{"compound": "hexagonal HfZr5In3", "space_group": "P63/mcm", "method": "r2SCAN", "nearest neighbours (Zr–In) [Å]": 2.91, "nearest neighbours (Hf–Hf) [Å]": 3.02, "nearest neighbours (Zr–Zr) [Å]": 3.02}
{"compound": "trigonal Cs3Tl2NpCl9", "space_group": "P-3m1", "method": "r2SCAN+rVV10", "nearest neighbours (Np–Cl) [Å]": 2.60, "nearest neighbours (Tl–Cl) [Å]": 2.90, "nearest neighbours (Cs–Cl) [Å]": 3.55}
{"compound": "Mg6PdSn", "space_group": "P4/mmm", "method": "r2SCAN", "nearest neighbours (Mg–Mg) [Å]": 2.93, "nearest neighbours (Mg–Pd) [Å]": 2.93, "nearest neighbours (Mg–Sn) [Å]": 3.06}
{"compound": "rhombohedral CaMg3Zn8", "space_group": "R3m", "method": "r2SCAN", "nearest neighbours (Zn–Zn) [Å]": 2.58, "nearest neighbours (Mg–Zn) [Å]": 3.00, "nearest neighbours (Ca–Zn) [Å]": 3.07}
{"compound": "monoclinic NH4Eu(SO4)2", "space_group": "P21/c", "method": "r2SCAN+rVV10", "nearest neighbours (N–H) [Å]": 1.02, "nearest neighbours (S–O) [Å]": 1.44, "nearest neighbours (Eu–O) [Å]": 2.39}
{"compound": "orthorhombic Ca2Ir2Ga", "space_group": "Immm", "method": "r2SCAN", "nearest neighbours (Ir–Ga) [Å]": 2.54, "nearest neighbours (Ca–Ir) [Å]": 3.00}
{"compound": "Nb2VRu9", "space_group": "P4/mmm", "method": "r2SCAN", "nearest neighbours (Ru–Ru) [Å]": 2.65, "nearest neighbours (V–Ru) [Å]": 2.65, "nearest neighbours (Nb–Ru) [Å]": 2.72}
{"compound": "orthorhombic SrCaMgAsP", "space_group": "Cmc21", "method": "r2SCAN+rVV10", "nearest neighbours (Mg–As) [Å]": 2.60, "nearest neighbours (Mg–P) [Å]": 2.64, "nearest neighbours (Ca–As) [Å]": 2.93, "nearest neighbours (Sr–As) [Å]": 3.14}